Calculated properties

Crystal & Symmetry & Method & Remark & Result \\
\hline
RbTlRe2O8 & P-3m1 & r2SCAN+rVV10 & - & volume 22.7 Å³ per atom \\
Cr2AsN & Pmmn & r²SCAN & - & DOS at the Fermi level 0.15 per eV per atom \\
Mg5Pd3 & P-62m & r²SCAN & - & EFG Vzz (Pd) -9.60 ×10²¹ V/m²; asymmetry parameter of the electric field gradient at Pd 0.46; unsigned quadrupole coupling constant (QCC) of Pd 153 MHz; maximum palladium nuclear quadrupole resonance (NQR) frequency 44.3 MHz \\
Hf2ZnP & P2_1/m & r²SCAN & - & Hf 5d PDOS at EF (states/eV/Hf atom) 0.76; Zn 3d PDOS at EF (states/eV/Zn atom) 0.024; P 3p PDOS at EF (states/eV/P atom) 0.059 \\
Cd5Se4S & P3m1 & HSE & - & calculated band-gap energy 1.57 eV \\
Ba2Ni3Fe8Sb2O22 & C2/m & r2SCAN+U & - & EFG Vzz (Ba) 0.87 ×10²¹ V/m²; asymmetry parameter of the electric field gradient at Ba 0.11; unsigned quadrupole coupling constant (QCC) of Ba 4.97 MHz; maximum barium nuclear quadrupole resonance (NQR) frequency 2.49 MHz; EFG Vzz (Sb) 3.20 ×10²¹ V/m²; asymmetry parameter of the electric field gradient at Sb 0.46 \\
BaFeSn3 & I4mm & r²SCAN & - & mean Bader charge on barium atoms 1.24 e; mean Bader charge on iron atoms -0.06 e; mean Bader charge on tin atoms -0.39 e \\
Ca3TaN3 & Cmcm & r²SCAN & - & volume 17.1 Å³ per atom \\
Hf4IrAu & P4/mmm & r²SCAN & - & imaginary part of the interband dielectric function at 3 eV 16; imaginary part of the interband dielectric function at 5 eV 11 \\
Ba2SrIn2As4 & C2/m & r2SCAN+rVV10 & - & B0 42 GPa \\
Ca4ZrN4 & P-1 & r²SCAN & - & modulus of rigidity 43.5 GPa; Young's modulus 113 GPa; Poisson coefficient 0.30; density 3.35 g/cm^3; bulk modulus 92.5 GPa; universal elastic anisotropy index 0.64 \\
V2NiIr9 & P4/mmm & r²SCAN & - & DOS at the Fermi level 0.86 per eV per atom \\
Sc4RhPd2Zn & R-3m & r²SCAN & - & CIE L* 71; a* (CIELAB colour) 2; b* 15; CIELAB chroma 15 \\
La3MgAg4 & P4/mmm & r²SCAN & - & unscreened plasma frequency 3.33 eV; rms Fermi velocity ⟨v_F²⟩^(1/2) 3.39 ×10⁵ m/s; bulk resistivity × electron mean free path 16.6 ×10⁻¹⁶ Ω m²; lowest free-carrier plasma energy 3.20 eV; ωp,max 3.40 eV; best-axis ρλ 16.3 ×10⁻¹⁶ Ω m² \\
Cu3(PO4)2·H2O & C2/c & r2SCAN+U & - & distance to the convex hull 0.0 meV per atom; density 4.07 g/cm^3 \\
In2SnS4 & Cmcm & r²SCAN & - & band gap pressure coefficient -40.7 meV/GPa; calculated dE_g/d ln V 2.64 eV; calculated slope of the minimum direct gap vs. ln(V/V0) -0.64 eV; bulk modulus 65.0 GPa \\
Cs2PaI2Br4 & C2/m & r2SCAN+rVV10 & - & mean Bader basin volume V_Bader of Cs 39.8 Å^3; mean Bader basin volume V_Bader of Pa 21.1 Å^3; mean Bader basin volume V_Bader of I 50.3 Å^3; mean Bader basin volume V_Bader of Br 40.0 Å^3 \\
Sc5MgAg4 & P4/mmm & r²SCAN & - & resistivity × MFP, worst axis 13.7 ×10⁻¹⁶ Ω m² \\
CoPt2 & Cmcm & r²SCAN & - & unscreened plasma frequency 4.66 eV; rms Fermi velocity ⟨v_F²⟩^(1/2) 4.00 ×10⁵ m/s; bulk resistivity × electron mean free path 10.5 ×10⁻¹⁶ Ω m²; lowest free-carrier plasma energy 4.53 eV; ωp,max 4.84 eV; best-axis ρλ 9.41 ×10⁻¹⁶ Ω m² \\
FePd15Sn4 & P4/mmm & r²SCAN & - & Sn 5p electron count per atom (filled states) 2.4; occupied Sn 5p band centre relative to EF -4.28 eV \\
Yb3YS6 & P2_1/m & r²SCAN & - & magnetic moment per atom 0.00 Bohr magnetons per atom \\
C14H16N2O8Zn & P-1 & r2SCAN+rVV10 & - & C 2p electron count per atom (filled states) 2.6; occupied C 2p band centre relative to the VBM -5.32 eV; O 2p electron count per atom (filled states) 4.8; occupied O 2p band centre relative to the VBM -3.48 eV \\
DySe2 & P4/nmm & r²SCAN & - & B0 84 GPa \\
Tl3TmSe3 & P2_1/m & r2SCAN+rVV10 & - & enthalpy of formation -1.09 eV atom⁻¹ \\
YScB4 & P6/mmm & r²SCAN & - & closest B–B contact distance 1.86 Å; Sc–B nearest-neighbor distance 2.54 Å; Y–B nearest-neighbor distance 2.71 Å \\
BiSbO4 & Cmcm & r²SCAN & - & valence-band separation Ev1 − Ev2 0.01 eV \\
Cs2SrAs2O6 & R-3m & r2SCAN shifted to the HSE06 gap & - & long-wavelength limit of the optical refractive index n∞ 1.75; ε∞ 3.06; refractive index at 589 nm 1.78; Δn (long-wavelength limit) 0.017; birefringence Δn at 589 nm 0.029; νd 38 \\
C15H16F3NO4 & P-1 & r2SCAN+rVV10 & - & mean Bader basin volume V_Bader of C 8.5 Å^3; mean Bader basin volume V_Bader of H 6.2 Å^3; mean Bader basin volume V_Bader of O 15.0 Å^3; mean Bader basin volume V_Bader of N 12.8 Å^3; mean Bader basin volume V_Bader of F 15.6 Å^3 \\
Na2LiCdCl5 & Cmc2_1 & r²SCAN & - & distance to the convex hull 31 meV per atom; cohesive energy of the solid 3.08 eV atom⁻¹; density 2.77 g/cm^3 \\
TaVMo14 & Cmmm & r²SCAN & - & Ta 5d electron count per atom (filled states) 3.9; occupied Ta 5d band centre relative to EF -2.62 eV; V 3d electron count per atom (filled states) 3.8; occupied V 3d band centre relative to EF -1.85 eV; Mo 4d electron count per atom (filled states) 5.2; occupied Mo 4d band centre relative to EF -2.82 eV \\
Mg2Pt4B & Cmmm & r²SCAN & elastically unstable & 44 component of the elastic stiffness tensor in Voigt notation 50.1 GPa; 55 component of the elastic stiffness tensor in Voigt notation -17.5 GPa; 66 component of the elastic stiffness tensor in Voigt notation 76.3 GPa \\
MnRuRhAl & F-43m & r²SCAN & - & free-carrier plasma energy without interband screening 3.65 eV; energy of the lowest-lying plasmon 19.57 eV; solar-weighted absorptance of an optically thick sample 43 %; daylight transmission at 10 nm thickness 21 %; mean imaginary dielectric constant ε₂ due to interband transitions at wavelengths of 800 to 2500 nm 32 \\